DFT results

Nb_3 on bare β-Mo2N-type tetragonal W2N(001), best structure from the search, no reaction with the substrate by DFT (PBEsol) (remark: the same calculation in r2SCAN+rVV10 missed its lab check; rests on an intact structure that is metastable against reacting with the surface; the surface is metastable, as it has a lower form) → binding energy per atom relative to isolated adatoms (positive = bound) 0.47 eV, detachment energy of one atom to an isolated adatom 0.91 eV, E/atom above the bulk metal 0.83 eV
a 3-atom Sb cluster on bare cubic TaN(100), distorted, lowest form found, unreacted with the surface by r2SCAN+rVV10 (remark: this method missed its lab check; the slab's magnetism may be an artefact; a soft, vacancy-free slab, unlike the real crystal) → binding energy per atom relative to isolated adatoms (positive = bound) 0.31 eV, detachment energy of one atom to an isolated adatom 0.32 eV
6-atom Re cluster on the bare GaN(10-10) surface, best structure from the search, no reaction with the substrate by HSE06+D3(BJ)//r2SCAN+rVV10 (remark: the same calculation in r2SCAN+rVV10 missed its lab check; a larger cell may hold a lower, longer shape; rests on an intact structure that is metastable against reacting with the surface; the flat form isn't level) → binding energy per atom relative to isolated adatoms (positive = bound) 2.30 eV, per-atom atomization energy of the supported cluster, to free atoms and the bare surface 5.16 eV, fragmentation energy, N → 4 + 2 atoms, both fragments adsorbed 4.46 eV
Ta3 cluster adsorbed on Si(111) with 1 ML H (H to top Si atom ratio of 1:1), lowest-energy structure found, surface reactions included by rev-vdW-DF2 (remark: the same calculation in r2SCAN+rVV10 missed its lab check; it reacts with the surface, and a lower structure may well be missing) → binding energy per atom relative to isolated adatoms (positive = bound) 1.35 eV
4-atom Sb cluster on the bare RuO2(110) surface, best structure from the search, no reaction with the substrate by r2SCAN+rVV10 (remark: this method missed its lab check; the slab's magnetism may be an artefact) → binding energy per atom relative to isolated adatoms (positive = bound) 0.38 eV, detachment energy of one atom to an isolated adatom 0.40 eV, per-atom atomization energy of the supported cluster, to free atoms and the bare surface 3.28 eV, fragmentation energy, N → 2 + 2 atoms, both fragments adsorbed 0.07 eV
supported Ru cluster (2 atoms) on clean TiO2(110) in the rutile structure, best structure from the search, no reaction with the substrate by rev-vdW-DF2 (remark: the same calculation in r2SCAN+rVV10 missed its lab check; the intact adatom is only metastable; depends on the slab's thickness) → binding energy per atom relative to isolated adatoms (positive = bound) 0.97 eV, detachment energy of one atom to an isolated adatom 1.94 eV
Zn_4/h-BN monolayer, best structure from the search, no reaction with the substrate by r2SCAN+rVV10 (remark: this method missed its lab check) → binding energy per atom relative to isolated adatoms (positive = bound) 0.32 eV, detachment energy of one atom to an isolated adatom 0.77 eV, E/atom above the bulk metal 1.22 eV, per-atom atomization energy of the supported cluster, to free atoms and the bare surface 0.47 eV, fragmentation energy, N → 2 + 2 atoms, both fragments adsorbed 1.10 eV
Al3 supported on trimethylsilylated α-cristobalite SiO2(101) with OSiMe3 and OH surface densities of 2.4 and 2.4 nm⁻², respectively, best structure from the search, no reaction with the substrate by rev-vdW-DF2 (remark: the same calculation in r2SCAN+rVV10 missed its lab check; may include a change of the surface itself; an atom lies within the surface; includes the cost of raising sunken adatoms to the surface; rests on an intact structure that is metastable against reacting with the surface) → binding energy per atom relative to isolated adatoms (positive = bound) 0.68 eV, detachment energy of one atom to an isolated adatom 1.48 eV
a 3-atom Al cluster on monolayer MoTe2, lowest form found, unreacted with the surface by r2SCAN+rVV10 (remark: this method missed its lab check) → binding energy per atom relative to isolated adatoms (positive = bound) 0.45 eV, detachment energy of one atom to an isolated adatom 1.00 eV, E/atom above the bulk metal 1.85 eV, per-atom atomization energy of the supported cluster, to free atoms and the bare surface 1.89 eV
4-atom niobium cluster on the bare (001) face of β-Mo2N, best structure from the search, no reaction with the substrate by r2SCAN+rVV10 (remark: this method missed its lab check; the slab's magnetism may be an artefact) → binding energy per atom relative to isolated adatoms (positive = bound) 0.83 eV, E/atom above the bulk metal 0.84 eV, per-atom atomization energy of the supported cluster, to free atoms and the bare surface 5.92 eV
6-atom Fe cluster on the bare MgO(100) surface, best structure from the search, no reaction with the substrate by HSE06+D3(BJ)//r2SCAN+rVV10 (remark: the same calculation in r2SCAN+rVV10 missed its lab check) → binding energy per atom relative to isolated adatoms (positive = bound) 0.61 eV, per-atom atomization energy of the supported cluster, to free atoms and the bare surface 2.05 eV
Sb_2 on OH-covered monoclinic HfO2(-111) (terminal OH: 2.3 nm⁻², bridging OH: 2.3 nm⁻²), best structure from the search, no reaction with the substrate by rev-vdW-DF2 (remark: the same calculation in r2SCAN+rVV10 missed its lab check) → binding energy per atom relative to isolated adatoms (positive = bound) 1.14 eV, detachment energy of one atom to an isolated adatom 2.28 eV, per-atom atomization energy of the supported cluster, to free atoms and the bare surface 2.08 eV